DFT results

Al2SeS [No. 160]
functional: r2SCAN+D3(BJ)
effective mass of electrons: 0.50 m₀

MnAu2In [Pmmm]
functional: DFT-HSE06
net magnetic moment μ: 0.00 μ_B/atom